* cubic cobalt disilicide (space group #225), stoichiometric compound: RPBE + transition-state theory with r2SCAN vibrations (remark: the same calculation in r2SCAN missed its lab check on diffusion in compounds; a lower path may exist) Ea of the formula-unit net-transport diffusivity (not tracer) at 300 °C 3.42 eV
* gaseous Al(iBu)2, name: diisobutylaluminium: r2SCAN-D4//ωB97X-D3(BJ) adiabatic IP 5.64 eV
* zinc blende Al₀.₆₇Sc₀.₃₃N doped with Si on 12.5% of cation sites, charge-compensated by cation vacancies on 4.17% of cation sites, cell and ions relaxed to zero stress, single Al₂₄Sc₁₆Si₆N₄₈ SQS cell: PBEsol (remark: not checked against measurements) lattice constant a 4.515 Å
* rutile TiO2 with 2 Bi for Ti and 1 O vacancy in 12 formula units, lowest arrangement found, stress-free, space group Pm: r2SCAN+rVV10 (remark: not checked against measurements; the rutile cell is partly reconstructed; the rutile cell can't hold a distortion that may lower it; its symmetry isn't settled) CN_eff(Ti) 5.1, maximum atomic displacement of Ti relative to its ideal position 1.12 Å, maximum atomic displacement of O relative to its ideal position 0.64 Å
* a-Si₃N₄ with F and NH after structural rearrangement, one impact of a neutral 50 eV Ar atom, incident along the normal, on a line that passes 1.77 Å from H 0.7 Å above the top and 1.30 Å from N at the top, slab at 0 K, at the moment of the greatest force on the projectile: PBEsol on r2SCAN geometries (remark: not checked against measurements; one trajectory, not a mean; a learned potential made the glass) potential energy U, with U = 0 for the slab at rest and the projectile infinitely far away 21.07 eV
* Si(100)-(2×1), with one F on each dimer atom, C atom (in CH3; bonded to 3 H, and to Si of the surface) of reacted AlMe3 (split into C2H6AlF (with F from the slab, on F) and CH3 (on Si)), coverage 0.85 per nm²: r2SCAN on r2SCAN+rVV10 geometries (remark: other products may be lower) Bader effective charge of carbon in the ground state -0.77 e, final-state Bader charge of C, including the core-hole charge -1.44 e, extra electrons in the adsorbate's Bader volumes with the core hole relative to the ground state (overestimate of charge transfer) 0.29
* aqueous-phase scission of the silicon–oxygen bond in Si(OH)₃-OSi(OH)₃ (a molecular model for SiO₂) by the F⁻ ion, 1 M etchant, 6 more waters treated explicitly, associative channel: ωB97M-V/SMD//B3LYP-D4 (remark: this method missed its lab check) ΔG‡ at 25 °C (maximum rise in G from the reactants or any prior minimum) 53.9 kJ mol⁻¹, log10 of the per-bond transition state theory rate in s⁻¹ at 25 °C in 1 M etchant 3.3, Eyring log(k2/M⁻¹ s⁻¹) per bond at 25 °C and infinite dilution 6.8
* bare Ru(0001), reaction Hf(OtBu)4 → C16H35HfO4* + H* (by C-H scission; Hf(OtBu)4 = tetrakis(tert-butoxo)hafnium) at a full inhibitor layer of butanethiol (bound by BuSH → C4H9S* + ½ H2; 5.7 per nm²), less one molecule per cell,, 1.57 nm² cell, gas at 10 Pa: transition-state theory on r2SCAN+rVV10 (remark: not checked against measurements; with estimated vibrations) Arrhenius activation energy of the reaction from the adsorbed state at 250 °C 1.78 eV, log10 of the first-order pre-exponential factor for reaction of the adsorbed species in s⁻¹ at 250 °C 11.4, log10(k/s⁻¹) from the adsorbed state at 250 °C -5.8, log10(k_−1/s⁻¹) for the reverse step at 250 °C 9.1, log10 of the probability of reaction per gas-surface collision at 250 °C -19.7